Simulation summary

PBEsol on HSE06 geometries gives Sr on Hf's site next to a vacancy of O in HfO2 [Pca21] (charge +1, spin 1/2, on the O site with 3 Hf at a mean 2.10 Å, about C1 symmetry, nucleus: Hf with 7 O at 2.09 to 2.24 Å, 3.79 Å from the atom with the most spin) (remark: this charge is never the stable one; the electron may be partly the host's own; the isotropic part lacks core polarization) an isotropic ¹⁷⁷Hf hyperfine coupling a of -10.7 MHz and an axial ¹⁷⁷Hf hyperfine coupling b (A∥ = a + 2b) of 1.15 MHz.

rev-vdW-DF2 predicts that an antiparallel bilayer of CdI2-type PbBr2 in AbC AcB stacking (sites lettered from the bottom, anions in capitals) (remark: not checked against measurements) has an electrostatic potential step (vacuum above minus below) of -24.2 mV, an interlayer shear mode of rigid layers of 13.0 cm-1, an interlayer breathing mode of rigid layers of 21.9 cm-1 and a mean electrostatic potential at the upper layer's atoms minus the lower's of -26.7 mV.

r2SCAN gives V_O defect in amorphous In-Ga-Zn oxide, In/Ga/Zn = 3/2/1 (N = 174 atoms, sample 6) (remark: a learned potential made the glass; not checked against measurements) a mean energy over all O sites, relative to the most stable form found (charge +2, each only locally relaxed) of 1.66 eV.

r2SCAN on r2SCAN+rVV10 geometries predicts that a surface Ir atom (bonded to 9 Ir, and to O of the adsorbate; 1.2 Å below the adsorbate-free surface's top heavy atom) beside intact adsorbed EtCOOH on Ir(111), with a quarter layer of O in fcc hollows (2×2) (coverage 0.98 per nm²) (remark: at best metastable, as a reacted form is lower) has a Bader charge of Ir (ground state) of 0.17 e and a Bader charge of Ir (with the core hole, counting its charge) of 0.00 e.

r2SCAN+rVV10 predicts that a surface O atom (bonded to 2 H and In; donating an H bond to O; 0.5 Å above the adsorbate-free surface's top heavy atom) beside reacted acetylacetone (enol) (split into C5H7O2 (on In) and H (on O)) on hydroxylated (111)-oriented slab of bixbyite In2O3 with 3.4 bridged OH groups per nm² (θ = 0.56 nm⁻²) (remark: other products may be lower) has a shortest bond length O-H of 0.96 Å, a longest bond length O-H of 0.99 Å, a bond length O-In of 2.26 Å and a hydrogen-bond length from H to its acceptor (donated to O) of 1.67 Å.

r2SCAN predicts that the point defect Fe_{Ge} in rutile GeO2 (lowest-energy configuration for each charge state) (remark: not checked against measurements) has a relaxation volume (charge -1, Fermi level at the valence band top) of 4.9 Å³ and a relaxation volume (charge -1, Fermi level at the conduction band bottom) of -3.3 Å³.

rev-vdW-DF2 predicts that the band of the O-H stretch of OH bonded to Hf and Si (one mode per cell) at the reacting site after the step O-H* + Hf(NEt2)4 → O-Hf(NEt2)3* + HNEt2 on α-cristobalite SiO2(101) with a single-silanol density of 4.9 nm⁻² (computational cell 1.6 nm² in area) (remark: the product may have lower forms) has a mean length of the stretching bonds of 0.979 Å.

r2SCAN gives an ordered substitutional alloy with Au occupying 1/16 of the Mo sites in Mo [Im-3m, #229] (neutral Mo15Au supercell, space group Pm-3m, uniaxial tension along [100], transverse stresses relaxed) a volume change (at 12.5% tensile strain) of 3.8 % and a volume change (at 15% tensile strain) of 3.9 %.

transition-state theory with Eckart tunneling on ωB97M-V//ωB97X-D3(BJ) gives the gas-phase abstraction Si(CH3)4 + NH2 → Si(CH2)(CH3)3 + NH3 a log10 of the reaction probability per collision (100 °C, high-pressure limit) of -7.1, a log10 of the reaction probability per collision (200 °C, high-pressure limit) of -6.5, a log10 of the reaction probability per collision (300 °C, high-pressure limit) of -6.0 and a log10 of the reaction probability per collision (400 °C, high-pressure limit) of -5.6.

r2SCAN ΔSCF on r2SCAN+rVV10 geometries predicts that a surface O atom (bonded to Zr, and to Ta of the adsorbate; accepting an H bond from O; 0.3 Å above the adsorbate-free surface's top heavy atom) beside the adsorbed product of the step O-H* + Ta(NtBu)(NEt2)3 → O-Ta(NtBu)(NEt2)2* + HNEt2 on surface-hydroxylated m-ZrO2(-111) (4.5 OH_br/nm²) (θ = 0.75 nm⁻²) (remark: its lab check passed, but had no case like this; the product may have lower forms) has a core-level O 1s binding energy (from the vacuum level of the adsorbate-free surface, calibrated to one measured line) of 534.45 eV, a core-level O 1s binding-energy shift (relative to the substrate's own line) of -0.21 eV, an initial-state part of the O 1s shift (relative to the substrate's own line) of -0.13 eV and a final-state (screening) part of the O 1s shift (relative to the substrate's own line) of -0.08 eV.

PBEsol gives a single Co adatom on two layers of pseudomorphic Ni on Cu(111) (remark: not checked against measurements; the added element's arrangement is assumed) a hopping diffusion barrier in the easiest direction of 0.134 eV.

HSE06 gives the point defect F_{Se} in Zn4SeS3 [P-43m, #215] (alloy with ordered site occupancies) (remark: the host's gap may be too narrow; this method missed its lab check) a transition level above valence band (+1/-1) of 2.43 eV and a transition level below conduction band (+1/-1) of 0.60 eV.

ωB97M-V//r2SCAN+rVV10 predicts that the etch step (*AsH)(*Cl)InCl2 → the surface without it + InCl3(g) (InCl3 leaving; once the site has reacted with 3 HCl) on bare InAs(110) (1.57 nm² cell) (remark: not checked against measurements; it's only for a move to another site; the saddle may be that of another motion) has an activation barrier of 0.77 eV, a reverse barrier (from the adsorbed products) of 0.77 eV and an overall barrier (largest rise from any state to a later one, desorption included) of 1.88 eV.

r2SCAN predicts that an In atom (bonded to 5 O at 2.05 to 2.24 Å) in a-InGaZnO (In:Ga:Zn = 10:1:1) (pristine structure from quench run 6) (remark: such values missed their lab check, which had only other elements; a learned potential made the glass) has a quadrupole coupling C_Q of ¹¹⁵In of -134 MHz and a field-gradient asymmetry η of 0.79.

rev-vdW-DF2 predicts that Co(CH3C(O)CC(CH3)O)(acac) adsorbed on Co/Si-terminated CoSi2(110) (acac: acetylacetonate) has a net Bader charge on the adsorbate of -2.58 e, a work function change on adsorption (one adsorbate per 1.62 nm²) of -0.69 eV and a highest harmonic wavenumber of the adsorbate of 3057 cm-1.

ωB97M-V/SMD//B3LYP-D4 gives HF-induced splitting of Sn(OH)F2-OSn(OH)3 (SnO2 model cluster) at its Sn–O bond under aqueous conditions (pathway with the entering group first bound to the metal, at 1 M etchant with 3 more explicit waters) (remark: this method missed its lab check; includes the metal's uptake of water; the metal may hold too few waters; forms with a further bridge, which can be much lower, were left out) a Gibbs energy of the reactant complex relative to the separated reactants (25 °C) of -116.5 kJ/mol, a Gibbs energy of the first transition state relative to the separated reactants (Sn-F forms, 25 °C) of -77.4 kJ/mol, a Gibbs energy of the intermediate relative to the separated reactants (with the bond whole and a new group other than water on the metal, 25 °C) of -164.3 kJ/mol, a Gibbs energy of the second transition state relative to the separated reactants (Sn-O breaks, 25 °C) of -100.9 kJ/mol and a Gibbs energy of the product complex relative to the separated reactants (25 °C) of -132.2 kJ/mol.

r2SCAN with half a core hole gives an O atom (neighbours Ga at 1.84 Å (which has 4 O), Ga at 1.87 Å (4 O), Ga at 1.97 Å (5 O); 3.14 Å from the defect) at an O vacancy (charge +2; the missing O was bonded to 3 Ga; nearest metals Ga at 1.5 Å, Ga at 2.0 Å, Ga at 2.8 Å, Ga at 3.0 Å and Ga at 3.4 Å) in a-GaZnO (Ga:Zn = 5:1) (1 eV broadening applied, energy calibrant: measured ZnO peak) (remark: not checked against measurements; a learned potential made the glass) a peak cross-section of the O K-edge absorption (1st of 2 peaks) of 1.15 Mb and a peak cross-section of the O K-edge absorption (2nd of 2 peaks) of 1.06 Mb.

harmonic transition-state theory on optB88-vdW//rev-vdW-DF2 predicts that the reaction Si3H8* + F* → SiH3SiH2SiH2* + HF* on Si-terminated tetragonal MoSi2(112) precovered with 14.5 F per nm² (1.24 nm² cell) (remark: the same calculation in rev-vdW-DF2 missed its lab check on clean surfaces' barriers; the surface itself rearranges; an adsorbed state may be short-lived; the layer rearranges into a higher form than its reference, and a lower one may exist; the layer has a lower arrangement that the search missed; the barrier may be far too high, as the path may not begin at the reactant's lowest pose; may include a further rebuilding of the surface) has a log10 of the backward rate constant in s⁻¹ (300 °C, per site at unit coverages) of -5.3.

HSE06 on r2SCAN geometries predicts that an O atom (bonded to 2 Ga and 1 Zn; 2.73 Å from the defect) at interstitial H (charge -1; as H on metal; nearest metals Ga at 1.5 Å, Ga at 2.7 Å, Ga at 2.8 Å, Ga at 3.2 Å and Zn at 3.3 Å) in InGaZnO4 (amorphous, low density, 5.53 g/cm³) (remark: such values missed their lab check; a learned potential made the glass; usually not the lowest form at this charge; includes a lasting rearrangement of the glass) has a quadrupole coupling C_Q of ¹⁷O of 4.38 MHz.

r2SCAN+rVV10//rev-vdW-DF2 predicts that TaCl5 adsorbed on aluminum-terminated Al3Ta(110) after deposition of 17.2 at./nm² of aluminum (slab area 1.4 × 10⁻¹⁴ cm² per cell) (remark: the same calculation in rev-vdW-DF2 missed its lab check on clean surfaces; an adsorbed state may be short-lived) has an adsorption energy (negative if bound) of -1.10 eV and a change in adsorption energy from the clean surface (positive if weaker) of 1.46 eV.

DLPNO-CCSD(T)/CBS//B3LYP-D4 plus ωB97M-V/SMD solvation gives the aqueous cleavage of the Si-Ge bond of SiH2(GeH3)-GeH3 (a cluster model of SiGe) by HF (1 further explicit water, etchant at 1 mol/L, associative path) (remark: this method missed its lab check; a structure keeps a stray imaginary mode) a Gibbs energy of the product complex relative to the separated reactants (25 °C) of -40.1 kJ/mol.

PBE0-D3(BJ) on r2SCAN+rVV10 geometries gives the reaction S-S + HBr → S-Br + H-S of one molecule with one S-S bond in amorphous GeS2 (at one 2.06 Å bond picked for a low product, with the attacked S bonded to 1 S and 1 Ge, and the leaving S to 1 S and 1 Ge at an angle of 114° to the bond) (remark: a learned potential made the glass) a calculated gap of the cell at Γ (before the molecule comes) of 2.72 eV, a calculated gap of the cell at Γ (with the molecule beside it, before it reacts) of 2.74 eV, a calculated gap of the cell at Γ (at the transition state) of 1.80 eV and a calculated gap of the cell at Γ (in the product) of 2.69 eV.

binary-encounter-Bethe (BEB) theory on Hartree-Fock orbitals with an ωB97M-V threshold gives gaseous AlCl2(iPr-amd) (name: dichloro(N,N'-diisopropylacetamidinato)aluminium) (remark: this method missed its lab check) a peak total electron-impact ionization cross section of 31.6 Å².

a collision-limit estimate on CCSD(T)//PBE0-D3(BJ) predicts that the gas-phase reaction Ti(NCO)(OMe)3 → Ti(OMe)3 + NCO (remark: not checked against measurements) has a log10 of an upper bound on the high-pressure rate constant in s⁻¹ (200 °C) of -28.0, a log10 of an upper bound on the high-pressure rate constant in s⁻¹ (300 °C) of -19.7 and a log10 of an upper bound on the high-pressure rate constant in s⁻¹ (400 °C) of -13.9.

r2SCAN gives Co on Si's site near the interface of pseudomorphic Si0.75Ge0.25 on Si(001) (in Si0.75Ge0.25, 2.1 Å from interface 1, bonded to 4 Si atoms) (remark: one site in one model; shallow levels aren't counted) a stable charge with the Fermi level at the VBM of Si0.75Ge0.25 of 0.00 e and a stable charge with the Fermi level at the CBM of Si0.75Ge0.25 of -1 e.

a mean-field microkinetic model on optB88-vdW//rev-vdW-DF2 (worse than guessing on published processes) predicts that the Ru(dmbd)(CO)3/purge/O3/purge/H2/purge sequence for thermal ALD of Ru on Ru(10-11) (doses: 10 Pa for 2 s then 100 Pa for 10 s then 100 Pa for 10 s, with 5 s purges, dmbd: 2,3-dimethylbutadiene) (remark: this model missed its lab check; the precursor already loosens a ligand as it lands; the model has no sink for the precursor's carbon, so any that stays limits growth; no sign that the precursor is stable; saturation is unsure, as dense layers rebuild the surface) has a highest temperature of the ALD window (scanned from 50 to 400 °C) of 400 °C.

rev-vdW-DF2 predicts that an antiparallel bilayer of CdI2-type ZnCl2 on HfS2 with AbC AcB stacking (sites labeled bottom to top, uppercase for anions and lowercase for cations, strained to the same lattice parameter) (remark: not checked against measurements) has an interlayer spacing between the facing atomic planes of 3.028 Å, an electrostatic potential step (vacuum above minus below) of 87.9 mV, an interlayer shear mode of rigid layers of 17.0 cm-1 and an interlayer breathing mode of rigid layers of 35.1 cm-1.

ωB97X-D3(BJ) predicts that the transition state of the gas-phase reaction Ru(dmbd)(CO)2 + Si(CH3)(OSiH3)3 → Ru(Si(OSiH3)3)(dmbd)(CH3)(CO)2 (singlet path; second reactant: a molecular model of a methyl; surface modeled: a low-k organosilicate; dmbd: 2,3-dimethylbutadiene) has a Si-C distance (breaking bond) of 1.99 Å, a Si-C Mayer bond order (breaking bond) of 0.77, a Ru-Si distance (forming bond) of 2.58 Å, a Ru-Si Mayer bond order (forming bond) of 0.46, a Ru-C distance (forming bond) of 2.40 Å and a Ru-C Mayer bond order (forming bond) of 0.37.

r2SCAN+rVV10 predicts that zinc- and hafnium-codoped wurtzite AlN, with 16.7% and 16.7% of cation sites occupied, respectively ((0001) film, in-plane biaxial strain -1%, a single quasi-random Al32Zn8Hf8N48 configuration, best (lowest) unconstrained path found for reversing P in 48 f.u.) has a volume per cation site (at the transition state) of 22.61 Å³, a c/a ratio (at the transition state) of 1.621 and a calculated band gap (at the transition state) of 2.29 eV.

HSE06 gives an O vacancy with 2 N in place of 2 O beside it near the interface of amorphous HfO2 on amorphous In2O3 (0.0 Å into the amorphous HfO2 from interface 1) (remark: one site in one model; involves a charge at which two N have bonded as N2 or its anion; the defect moves or rebonds away from this site; includes a wider rearrangement of the stack; an unsure charge correction; its depth differs with its charge; this method missed its lab check) a transition level above valence band of amorphous In2O3 (+6/+5) of 1.61 eV.

HSE06 on r2SCAN geometries gives an In atom (bonded to 4 O; 3.65 Å from the defect) at an O vacancy with one H 4.0 Å away (charge -1; as H on metal; the missing O was bonded to 2 Ga and 2 Zn; the metals nearest to the vacant site are Ga at 1.3 Å, Zn at 1.8 Å, Zn at 2.0 Å, Zn at 3.1 Å and Ga at 3.6 Å) in a-InGaZnO (In:Ga:Zn = 1:3:6) (remark: such values missed their lab check, which had only other elements; a learned potential made the glass; metals trap two of the electrons, and in HSE06 such forms are almost never as stable as charge +1; includes a lasting rearrangement of the glass) a quadrupole coupling C_Q of ¹¹⁵In of -242 MHz.

HSE06 predicts that the B_{Si}–Cl_{C} pair in 4H-SiC (lowest-energy configuration for each charge state) (remark: not checked against measurements) has a relaxation volume (charge +2, Fermi level at the valence band top) of 3.4 Å³, a relaxation volume (charge +2, Fermi level at the conduction band bottom) of 4.1 Å³, a slope of the formation energy with tensile biaxial strain in the (001) plane (charge +2, Fermi level at the valence band top) of -183 meV/%, a slope of the formation energy with tensile strain under uniaxial stress along [100] (charge +2, Fermi level at the valence band top, minimum over orientations) of -93 meV/% and a slope of the formation energy with tensile strain under uniaxial stress along [100] (charge +2, Fermi level at the valence band top, maximum over orientations) of -31 meV/%.